First-principles data

O-site F dopant in a-InGaZnO<sub>4</sub> (270 K/ps quench), O site with Ga–O = 1.80 Å and In–O = 2.16, 2.17 Å before defect formation, E<sub>F</sub> = E<sub>CBM</sub>, chemical potentials from ½F<sub>2</sub> and ½O<sub>2</sub> / HSE06 (remark: a learned potential made the glass; not checked against measurements; one site in one model) / ΔE<sub>f</sub> (charge +1) -0.38 eV / ΔE<sub>f</sub> (charge -1) 0.10 eV
cyclo[CCCHCHCHCH](ads) on Ru(10-11) / RPBE//rev-vdW-DF2 (remark: the same calculation in rev-vdW-DF2 missed its lab check) / formation energy ΔE<sub>f</sub> with respect to gaseous CH<sub>4</sub> and H<sub>2</sub> 6.99 eV